DFT results

Ni2Ga2Si (P-3m1), (01-12) surface by RPBE => adsorption energy of whole CO in RPBE -0.97 eV